We ran PBEsol on kappa-Co3AlC (Pm-3m) and found that its density of states within about 0.4 eV of the Fermi level is 0.710 states/eV per atom.
We ran PBEsol on W-site Ti in rhombohedral ordered ZrW0.5Mo1.5 (R-3m) (1 in 4) and found that its density of states within about 0.4 eV of the Fermi level is 0.668 states/eV per atom.
We ran r²SCAN+SOC on a neutral Cu antisite on the Au site in cubic AuCu7 (Fm-3m) (32-atom cell) and found that its density of states within about 0.4 eV of the Fermi level is 0.307 states/eV per atom.
We ran HSE06 on a neutral C interstitial in Hf6VSb2 (P31m) (27-atom cell) and found that its density of states within about 0.4 eV of the Fermi level is 0.524 states/eV per atom.
We ran r2SCAN on a neutral Rh monovacancy (site 2 of 2) in tetragonal MgRh2Ni (I-4m2) (32-atom cell) (remark: doubtful: the average over energy may be far from the value at the Fermi level itself, and can even change the other way) and found that its density of states within about 0.4 eV of the Fermi level is 1.021 states/eV per atom.
When Ag substituting for In (8-fold site) in La3YIn4 (P4/mmm) (1 in 16) is calculated with r2SCAN, the density of states within about 0.4 eV of the Fermi level is 0.659 states/eV per atom.
When a neutral Sc vacancy in Ca2Sc2Sb2P (I4/mmm) (35-atom cell) is calculated with r2SCAN, the density of states within about 0.4 eV of the Fermi level is 0.428 states/eV per atom.
When Mo-site Sr in trigonal MoP (P3m1) (1 in 18) is calculated with r2SCAN, the density of states within about 0.4 eV of the Fermi level is 0.400 states/eV per atom.
We ran HSE06 on monoclinic Ca4IrZn (C2/c) and found that its density of states within about 0.4 eV of the Fermi level is 0.459 states/eV per atom.
When a neutral Zr vacancy (site 1 of 2) in Zr6C5O (C2/m) (36-atom cell) is calculated with r²SCAN+SOC, the density of states within about 0.4 eV of the Fermi level is 0.182 states/eV per atom.
We ran r2SCAN on a neutral Ge monovacancy (site 1 of 3) in tetragonal Sr2PtZn3Ge4 (P-4m2) (30-atom cell) and found that its density of states within about 0.4 eV of the Fermi level is 0.320 states/eV per atom.
When N substituting for C (site 3 of 6) in Sn3Si5C6Ge2 (R3m) (5.56% N) is calculated with r²SCAN+SOC (remark: doubtful: the cells may differ in a second way, such as a distortion that only some of them made, so their differences needn't come from the stated change), the density of states within about 0.4 eV of the Fermi level is 0.138 states/eV per atom.